Q: What does HSE give for a Si vacancy near the interface of HfO2 on Si(001) (0.3 Å into the Si from interface 1, the upper (001) face of Si against HfO2, at a site bonded to 2 O + 2 Si) (remark: one site in one model; a metastable level; includes a wider rearrangement of the stack; not converged with the cell's size; this method missed its lab check)?
A: The trap energy ET − EV for the -1/-2 transition, referenced to the Si valence band is 0.82 eV, the E_CBM(Si) − ε(-1/-2) is 0.31 eV, the trap energy ET − EV for the -1/-2 transition, with respect to the a-HfO2 valence band is 2.99 eV and the CTL (-1/-2) depth below the a-HfO2 CBM is 2.56 eV.

Q: What does TASK give for ordinary Si–Si bond in the vicinity of the Si(001)/Si4O5N2 interface (1.0 Å into the Si from interface 1, at a site bonded to 1 O + 3 Si) (remark: one site in one model; one charge is only metastable; the same calculation in HSE06 missed its lab check)?
A: The trap energy ET − EV for the +2/0 transition, referenced to the Si valence band is -1.04 eV.

Q: What does HSE give for V_O near the interfaces of a HfO2/SiO2 bilayer on Si(001) (0.2 Å into the Si from interface 4, the lower (001) face of Si against SiO2, at a site bonded to 2 Si) (remark: one site in one model; one charge is only metastable; this method missed its lab check)?
A: The trap energy ET − EV for the 0/-1 transition, referenced to the Si valence band is 2.64 eV, the E_CBM(Si) − ε(0/-1) is -1.51 eV, the trap energy ET − EV for the 0/-1 transition, with respect to the a-HfO2 valence band is 5.85 eV, the CTL (0/-1) depth below the a-HfO2 CBM is -0.30 eV, the trap energy ET − EV for the 0/-1 transition, with respect to the a-SiO2 valence band is 6.41 eV and the CTL (0/-1) depth below the a-SiO2 CBM is 1.06 eV.

Q: What does TASK give for a Si dangling bond (three O back bonds) near the SiO2/Si(001) interface (model 2) (2.6 Å into the a-SiO2 from interface 1) (remark: one site in one model; one charge is only metastable; the same calculation in HSE06 missed its lab check)?
A: The trap energy ET − EV for the 0/-1 transition, referenced to the Si valence band is 1.54 eV.

Q: What does HISS give for interstitial hydrogen near the Si3N4/Si(001) heterointerface (0.2 Å from interface 2 into the Si, q = +1: bonded to 1 N, q = -1: bonded to 1 Si) (remark: one site in one model; one charge is only metastable; includes a wider rearrangement of the stack; its depth differs with its charge; the same calculation in HSE06 missed its lab check)?
A: The trap energy ET − EV for the +1/0 transition, referenced to the Si valence band is 3.68 eV and the trap energy ET − EV for the +1/-1 transition, referenced to the Si valence band is 1.93 eV.

Q: What does HSE give for a Si vacancy near the interface of coherently strained Si0.75Ge0.25 on a Si(001) substrate (depth 2.1 Å in Si0.75Ge0.25 from interface 1, 4 Si nearest neighbours) (remark: one site in one model; one charge is only metastable; a nearby site is lower; a lower state of another sort isn't counted; this method missed its lab check)?
A: The trap energy ET − EV for the +1/0 transition, referenced to the Si valence band is 0.05 eV and the E_CBM(Si) − ε(+1/0) is 1.08 eV.

Task: estimate the TASK result for the H interstitial near the interfaces of a Hf0.5Zr0.5O2/SiO2/Si(001) gate stack (1.4 Å into the amorphous Hf0.5Zr0.5O2 from interface 3, the second interface of SiO2 with Hf0.5Zr0.5O2, bonded to 1 O at charge +1, bonded to 1 Hf + 1 Zr at charge -1) (remark: one site in one model; not converged with the cell's size; the same calculation in HSE06 missed its lab check).
Answer: trap energy ET − EV for the +1/-1 transition, referenced to the Si valence band 0.17 eV